{"formula": "tetragonal YScPd2", "sg": "P4/mmm", "case": "(110) surface plane, thickness t = 7.1 Å", "xc": "MS-PBEl", "remark": "doubtful", "density of states within about 0.2 eV of the Fermi level [states/eV per atom]": 0.570}
{"formula": "tetragonal YTaGe", "sg": "P4/nmm", "case": "(100) surface plane, thickness t = 8.0 Å", "xc": "LDA", "density of states within about 0.2 eV of the Fermi level [states/eV per atom]": 0.885}
{"formula": "monoclinic InSn3Bi", "sg": "P21/m", "xc": "mBEEF", "density of states within about 0.2 eV of the Fermi level [states/eV per atom]": 0.503}
{"formula": "hexagonal VFeSb", "sg": "P63/mmc", "xc": "r2SCAN", "density of states within about 0.2 eV of the Fermi level [states/eV per atom]": 1.210, "spin polarisation near the Fermi level [%]": 11.06}
{"formula": "Cd4HgO5", "sg": "I4/m", "case": "(001) surface, 9.4 Å film", "xc": "PBEsol", "remark": "doubtful: the average over energy may be far from the value at the Fermi level itself, and can even change the other way", "density of states within about 0.2 eV of the Fermi level [states/eV per atom]": 0.311}
{"formula": "rhombohedral YZrP2", "sg": "R-3m", "case": "(10-10) surface plane, thickness t = 8.8 Å", "xc": "PBEsol", "density of states within about 0.2 eV of the Fermi level [states/eV per atom]": 0.475}
{"formula": "tetragonal Ca2Pt2Pd2P3", "sg": "I-4m2", "xc": "r2SCAN", "density of states within about 0.2 eV of the Fermi level [states/eV per atom]": 0.370}
{"formula": "tetragonal SrPdAuSi2", "sg": "I-4m2", "case": "(100) surface plane, thickness t = 4.3 Å", "xc": "r2SCAN", "remark": "doubtful", "density of states within about 0.2 eV of the Fermi level [states/eV per atom]": 0.481}
{"formula": "hexagonal URuGa", "sg": "P-62m", "xc": "r2SCAN", "density of states within about 0.2 eV of the Fermi level [states/eV per atom]": 1.023, "spin polarisation near the Fermi level [%]": 16.25, "largest spin moment on one atom [μB]": 1.873}
{"formula": "tetragonal Nb3Se2", "sg": "I4/mmm", "case": "two-dimensional crystal, 2-layer slab", "xc": "rVV10", "density of states within about 0.2 eV of the Fermi level [states/eV per atom]": 0.417}
{"formula": "orthorhombic NaO3", "sg": "Imm2", "case": "(010) surface plane, thickness t = 16.2 Å", "xc": "r2SCAN", "density of states within about 0.2 eV of the Fermi level [states/eV per atom]": 0.345}
{"formula": "cubic RuRhZnSn", "sg": "F-43m", "case": "(110) surface plane, thickness t = 6.5 Å", "xc": "SOGGA", "density of states within about 0.2 eV of the Fermi level [states/eV per atom]": 0.769}
{"formula": "monoclinic Au2Ag3In2", "sg": "C2/m", "case": "(100) surface plane, thickness t = 9.6 Å", "xc": "WC", "density of states within about 0.2 eV of the Fermi level [states/eV per atom]": 0.326}
{"formula": "trigonal Mg2Y3In", "sg": "P-3m1", "case": "(11-20) surface plane, thickness t = 10.6 Å", "xc": "r2SCAN", "density of states within about 0.2 eV of the Fermi level [states/eV per atom]": 1.079}
{"formula": "tetragonal ScHfCoZn", "sg": "P4mm", "case": "(110) surface plane, thickness t = 6.7 Å", "xc": "r2SCAN+rVV10", "density of states within about 0.2 eV of the Fermi level [states/eV per atom]": 0.577, "spin polarisation near the Fermi level [%]": 1.90, "largest spin moment on one atom [μB]": 1.450}
{"formula": "monoclinic La6SbBi5", "sg": "C2/m", "case": "(010) surface plane, thickness t = 13.9 Å", "xc": "PBEsol", "density of states within about 0.2 eV of the Fermi level [states/eV per atom]": 0.331}